Compound; Space group; Method; Site moments (Mn) [μB]
GeMn4Se8; F-43m; DFT (r2SCAN); 3.81